SnSSe, 2D sheet, in-plane uniaxial ε = +1.5%, ⊥ shortest lattice translation by r²SCAN (remark: doubtful) => ionization potential 6.70 eV
magnesium iodide, 2D sheet by GGA-PBE => ionization potential 6.28 eV
CrBr3, sheet by LDA => ionization potential 6.28 eV
indium monotelluride, 2D sheet, in-plane uniaxial ε = +1%, ⊥ shortest lattice translation by AM05 => ionization potential 5.29 eV
ZrSnS4, 2D sheet, at the lattice parameters of ZrSnSe4 by HSE06 => ionization potential 7.34 eV
ordered InTe0.25Se0.625S0.125, 2D sheet, in-plane uniaxial ε = -3%, ⊥ shortest lattice translation by PBE+D3(BJ) => ionization potential 5.84 eV
Bi3SbSe6, sheet by GGA-PBE (remark: doubtful) => ionization potential 6.03 eV
Mo3S4Se2, 2D sheet by HSE06@PBE (remark: doubtful) => ionization potential 5.53 eV